Simulation summary

TiAl [C2/m], (010) surface, 4.4 Å film by PBEsol → specific surface energy 2.00 J m⁻²
alpha-germanium telluride (11-20) surface, 4.2 Å thin film by RPBE → specific surface energy 0.13 J m⁻²